Calculated properties

AlN (P63mc, No. 186) (B4 structure, tensile axis ∥ [10-10], uniaxial stress state) was studied in r2SCAN meta-GGA, where its length of the most stretched Al–N bond at 0% tensile strain equals 1.887 Å, its length of the most stretched Al–N bond at 1% tensile strain equals 1.894 Å, its length of the most stretched Al–N bond at 2.5% tensile strain equals 1.906 Å, its length of the most stretched Al–N bond at 5% tensile strain equals 1.929 Å, its length of the most stretched Al–N bond at 7.5% tensile strain equals 1.954 Å and its length of the most stretched Al–N bond at 10% tensile strain equals 1.982 Å.